Simulation summary

When an O atom (neighbours Ga at 1.82 Å (which has 3 O), Ga at 1.88 Å (4 O), In at 2.21 Å (5 O); 2.78 Å from the defect) at an O vacancy (charge +1; the missing O was bonded to 2 In and 1 Ga; nearest metals Ga at 1.9 Å, In at 2.0 Å, In at 2.5 Å, Ga at 3.3 Å and In at 3.7 Å) in low-density a-InGaZnO4 model with ρ = 4.75 g·cm⁻³ is calculated with LAK on r²SCAN geometries (remark: a learned potential made the glass; this form is never the stable one in HSE06), the net s spin on the atom (in its PAW sphere) is 0.005 electrons and the net p spin on the atom (in its PAW sphere) is 0.064 electrons.
We ran RPBE ΔSCF on r²SCAN+rVV10 geometries on a C atom (in C4H9S; bonded to 3 H and C) of reacted BuSH (split into C4H9S (on Rh) and H (on Rh)) on bare Rh(111) (coverage 1.01 per nm²) (remark: not checked against measurements; other products may be lower) and found that its core-level C 1s binding-energy shift (relative to C bonded to 3 H and C in gaseous BuSH, after adding the adsorbate-free surface's work function) is -1.14 eV.
We ran LAK on r²SCAN geometries on a Zn atom (bonded to 5 O at 2.03 to 2.12 Å) in amorphous In-Zn oxide (In:Zn = 1:5) (defect-free, quenched sample 1) (remark: such values missed their lab check; a learned potential made the glass) and found that its quadrupole coupling C_Q of ⁶⁷Zn is 10.3 MHz.
When the gas-phase dissociative electron attachment e⁻ + NbO(OMe)2 → Nb(OMe)2⁻ + O is calculated with PBE0-D3(BJ)//ωB97X-D3(BJ) (remark: not checked against measurements), the thermochemical threshold energy at 0 K is 6.66 eV.
We ran PBEsol ΔSCF on r²SCAN+rVV10 geometries on an Al atom (in C2H6AlO3; bonded to 2 C and O, and to 2 O of the surface) of the adsorbed product of the step O-AlMe2* + O3 → O-AlMe(CH2-OOOH)* (earlier: AlMe3 monomer binds at O-H and loses Me as CH4) on surface-hydroxylated (0001) α-Al2O3 (areal density of bridging OH = 15.3 nm⁻²) (surface concentration Γ = 0.73 nm⁻²) (remark: its lab check passed, but had no case like this; the product may have lower forms) and found that its core-level Al 2p3/2 binding-energy shift (relative to the substrate's own line) is -0.14 eV.
We ran PBEsol on TiO2 (anatase, 8 f.u. cell, 4 Sn in place of Ti) (disorder modeled by one quasirandom supercell at zero stress) (remark: the same calculation in r2SCAN+rVV10 missed its lab check; these methods wrongly put other TiO2 phases below rutile) and found that its energy relative to the rutile phase is 66.4 meV per formula unit.
When a Hf atom (bonded to O and 11 C) of gaseous methoxo(methyl)bis(methylcyclopentadienyl)hafnium (Hf(MeCp)2Me(OMe)) (free gas-phase molecule) is calculated with r²SCAN on r²SCAN+rVV10 geometries, the Bader charge of Hf (ground state) is 2.21 e and the Bader charge of Hf (with the core hole, counting its charge) is 2.12 e.
When (111) cleavage through a layer of substitutional Re on Cu sites in copper (Cu) (space group Fm-3m) (Re in the uncleaved crystal, Re areal density 4.52 nm⁻², i.e. 1 per 4 primitive 2D cells, uncharged cell, interlayer spacing 2.06 Å at the cut) is calculated with r²SCAN, the Bader charge of Re is -0.03 e, the shortest Re-Cu distance is 2.527 Å and the expansion normal to the sheet is 0.11 Å.
We ran transition-state theory on rev-vdW-DF2//r²SCAN+rVV10 on the reaction [C2H3O2]* + AlMe3 → Me* + [C2H3O2]AlMe2 (AlMe3 = trimethylaluminium) at a full inhibitor layer of acetic acid (bound by AcOH + OH* → C2H3O2* + H2O; 3.4 per nm²), less one molecule per cell, on amorphous SiO2 with 4.1 OH per nm² (1.45 nm² cell, gas at 10 Pa) (remark: not checked against measurements; from a constrained structure, not a true saddle; one patch of a glass that a learned potential made; the slab has a lower form; with estimated vibrations) and found that its log10 of the net rate per site in s⁻¹, ignoring competing reactions (150 °C) is -3.4, its log10 of the net rate per site in s⁻¹, ignoring competing reactions (250 °C) is -3.0 and its log10 of the net rate per site in s⁻¹, ignoring competing reactions (350 °C) is -2.7.
When the formation of acac* and O* from CH3C(O)2CHC(CH3)O* on the (211) surface of Ir (acac: acetylacetonate) is calculated with harmonic transition-state theory on r²SCAN+rVV10//rev-vdW-DF2 (remark: the same calculation in rev-vdW-DF2 missed its lab check on barriers), the log10 of the forward rate constant in s⁻¹ (200 °C) is 10.8, the log10 of the forward rate constant in s⁻¹ (300 °C) is 11.2, the log10 of the forward rate constant in s⁻¹ (400 °C) is 11.6 and the log10 of the backward rate constant in s⁻¹ (300 °C, per site at unit coverages) is -1.2.
When H at an interstitial site in amorphous In-Ga-Zn oxide (In:Ga:Zn = 1:2:1 at. ratio) is calculated with HISS (remark: a learned potential made the glass; not checked against measurements; some of its traps are shallow in r2SCAN, and may ionise in a larger cell), the standard deviation over sites of the transition level (+1/-1) is 0.25 eV and the standard deviation over sites of the transition level (+1/-1, after any downhill hop at each charge) is 0.26 eV.
When an O atom (bonded to 2 In and 1 Ga; 3.22 Å from the defect) at an O vacancy (charge 0; the missing O was bonded to 2 In and 1 Ga; nearest metals In at 1.6 Å, In at 1.8 Å, Ga at 2.2 Å, Ga at 3.6 Å and Ga at 3.7 Å) in a-In-Ga-O (cation ratio In:Ga = 1:1) is calculated with r²SCAN (remark: not checked against measurements; a learned potential made the glass; with the core hole its sign may differ), the initial-state O 1s binding-energy shift (relative to its element's mean in the defect-free film) is -0.16 eV and the initial-state O 1s binding-energy shift (relative to the same atom without the defect) is -0.17 eV.
We ran HSE06 (partly with r²SCAN force constants) + T-matrix and Boltzmann transport on Mo substituting for C (Mo_C) in 4H-silicon carbide (4H, C(h) site, q = +2, Mo off-site in an interstitial-vacancy-like geometry, no phonon-carrier scattering, n_def = 1e20 cm⁻³) (remark: the same calculation in r2SCAN missed its lab check on dopants that give free carriers; the defect's scattering is probably a little low; from a small supercell, whose images affect the defect strongly) and found that its lattice thermal conductivity at 300 K (perpendicular to c) is 130 W/(m K) and its lattice thermal conductivity at 300 K (along c) is 120 W/(m K).
When an adatom of Cl on free-standing monolayer 2H-MoS2 is calculated with HSE06 (remark: such values missed their lab check), the transition level above valence band (+1/0) is 0.55 eV, the transition level below conduction band (+1/0) is 1.67 eV, the transition level relative to the vacuum level (+1/0) is -5.83 eV, the transition level above valence band (0/-1) is 1.49 eV, the transition level below conduction band (0/-1) is 0.73 eV and the transition level relative to the vacuum level (0/-1) is -4.88 eV.
We ran r²SCAN with HSE06 band edges on Ru substituting for W (Ru_W) in tungsten trioxide (WO3) (space group P21/c) (remark: such peaks were too low in GaN) and found that its emission peak if radiative (hole capture at charge -1) is 0.84 eV.
We ran LAK on Hf3Si2 (space group P4/mbm) (r2SCAN structure) and found that its product ρλ of resistivity and mean free path (constant mean free path, along a) is 18.2 ×10⁻¹⁶ Ω m², its product ρλ of resistivity and mean free path (constant mean free path, along c) is 12.6 ×10⁻¹⁶ Ω m² and its product ρλ of resistivity and mean free path (constant mean free path, from the conductivity's mean over directions) is 15.9 ×10⁻¹⁶ Ω m².
When a Cl atom (bonded to Si, and to Ru of the surface) of intact adsorbed SiCl2 on Ru(0001), with a quarter layer of O in hcp hollows (2×2) (coverage 0.99 per nm²) is calculated with RPBE ΔSCF on r²SCAN+rVV10 geometries (remark: not checked against measurements; a bond of the surface opens), the core-level Cl 2p3/2 binding-energy shift (relative to Cl bonded to Si in gaseous SiCl2, after adding the adsorbate-free surface's work function) is -2.23 eV.
When an O atom (bonded to 3 Ga; 2.44 Å from the defect) at an O vacancy holding one H (charge -1; as H on metal; the missing O was bonded to 4 Ga; nearest metals Ga at 1.9 Å, Ga at 2.1 Å, Ga at 2.2 Å, Ga at 2.3 Å and Ga at 3.2 Å) in amorphous Ga2O3 (a-Ga2O3) is calculated with HSE06 on r²SCAN geometries (remark: such values missed their lab check; a learned potential made the glass; metals trap two of the electrons, and in HSE06 such forms are almost never as stable as charge +1), the quadrupole coupling C_Q of ¹⁷O is -4.17 MHz.
When a vdW bilayer of Ga2Se3 with α-In2Se3-type layers stacked AbBcA BaCcB and their four-coordinate sides pointing away from each other (bottom-up stacking notation, uppercase anions) is calculated with rev-vdW-DF2 with spin-orbit coupling (remark: not checked against measurements), the mean electrostatic potential at the upper layer's atoms minus the lower's is 52.1 mV.
We ran rev-vdW-DF2 on CNH(ads) on NiSi(111) with Ni/Si termination and found that its shortest bond from adsorbate C to surface Si is 1.86 Å, its shortest bond from adsorbate C to surface Ni is 2.10 Å, its shortest bond from adsorbate N to surface Si is 1.76 Å, its C-N bond length within the adsorbate is 1.44 Å and its N-H bond length within the adsorbate is 1.02 Å.
We ran r²SCAN on Pt on Ti's site in TiAlN2 (space group I41/amd) (an ordered alloy) (remark: not checked against measurements) and found that its solution energy (against bulk Pt and bulk Ti) is 6.89 eV.
When Fe substituting for Zn (Fe_Zn) in wurtzite zinc oxide (space group P63mc) (charge state +1, 5 unpaired electrons, free-carrier scattering neglected, defect concentration 1 × 10²⁰ cm⁻³, T = 300 K, RTA) is calculated with r²SCAN + T-matrix and Boltzmann transport (remark: this method missed its lab check on dopants that give free carriers; the defect's scattering is probably a little low; leaves out scattering by the defect's spin or reorientation), the phonon frequency (below which 50% of the heat is carried) is 2.2 THz and the phonon mean free path (below which 50% of the heat is carried) is 120 nm.
We ran ωB97M-V//r²SCAN+rVV10 on the reaction Si-H* + AlMe2(OiPr) → Si-AlMe(OiPr)* + CH4 (ligand exchange on a hydrogen-ended surface) on Si(100)-2×1 with both atoms of every dimer capped by a single H (surface cell area 1.18 nm²) (remark: not checked against measurements) and found that its adsorption energy before reaction (negative if bound) is -0.63 eV, its reaction energy (from the separated reactants to the separated products) is -0.76 eV, its reaction energy (from the separated reactants to the adsorbed products, before desorption) is -1.00 eV and its desorption energy of the gaseous product is 0.24 eV.
When dissociative attachment of a free electron to an isolated LuH molecule producing Lu and H⁻ is calculated with r²SCAN-D4//ωB97X-D3(BJ) (remark: not checked against measurements; includes a large, rough spin-orbit shift; an atom's spin-orbit lowering may be too small), the thermochemical threshold energy at 0 K is 2.23 eV.
When the gas-phase dissociative ionization e⁻ + NC4H8 → C4H7N (SMILES C1=NCCC1) + H⁺ + 2 e⁻ (parent molecule: the neutral radical of the pyrrolidino ligand) is calculated with r²SCAN-D4//ωB97X-D3(BJ) (remark: not checked against measurements), the thermochemical threshold energy at 0 K is 15.07 eV.
When gaseous NiI⁻ (anion of: nickel monoiodide) is calculated with ωB97M-V//ωB97X-D3(BJ) (remark: a ground state's spin is unsure), the ground-state spin multiplicity is 3.
When an isolated neutral O–Sr atom pair (lowest state found, a positive value means Sr is the positive end of the dipole) is calculated with scalar-relativistic r²SCAN, the dipole moment (1 Å apart) is 1.14 D, the dipole moment (1.1 Å apart) is 1.27 D, the dipole moment (1.2 Å apart) is 1.57 D, the dipole moment (1.3 Å apart) is 2.20 D, the dipole moment (1.4 Å apart) is 3.22 D and the dipole moment (1.5 Å apart) is 4.44 D.
When an In atom (bonded to 5 O; 2.53 Å from the defect) at interstitial H (charge -1; as a hydroxyl; nearest metals In at 2.5 Å, In at 2.6 Å, In at 2.8 Å, Zn at 2.8 Å and Ga at 3.0 Å) in amorphous InGaZnO_x (In/Ga/Zn molar ratio 1/1/2) is calculated with LAK on r²SCAN geometries (remark: such values missed their lab check, which had only other elements; a learned potential made the glass; metals trap two of the electrons, and in HSE06 such forms are almost never as stable as charge +1; includes a lasting rearrangement of the glass), the quadrupole coupling C_Q of ¹¹⁵In is 173 MHz.
We ran r²SCAN+rVV10 on polar orthorhombic (Pca21) ZrO2 with uncompensated vacancies on 1.56% of the O sites ((001) film at +2% biaxial strain, Zr32O63 cell) (remark: not checked against measurements) and found that its lattice constant a is 5.375 Å, its lattice constant b is 5.163 Å and its lattice constant c is 5.014 Å.
When zirconium atom replacing molybdenum next to a missing selenium atom in a free-standing 2H-MoSe2 monolayer is calculated with HSE06 (remark: not checked against measurements), the binding energy (positive if they attract) (between neutral defects) is 0.36 eV.
We ran PBE0-D3(BJ)//ωB97X-D3(BJ) on the gas-phase dissociative ionization e⁻ + MoOBr3 → MoOBr2 + Br⁺ + 2 e⁻ (remark: not checked against measurements) and found that its thermochemical threshold energy at 0 K is 14.53 eV.
We ran r²SCAN on the (11-20) 180° domain wall in wurtzite AlP (armchair 180° wall, a-lattice strained biaxially by -3%, ⊥ Ps) (remark: not checked against measurements) and found that its wall energy is 289.9 mJ/m², its barrier for the whole wall to move one step is 295.3 mJ/m² and its change in polarization across the wall is 197.1 μC/cm².